First-principles data

r²SCAN run on MgPtAs (No. 216) finished: volume = 18.5 Å³ per atom
r²SCAN+U run on CaVO3 (C2/c) finished: volume = 10.8 Å³ per atom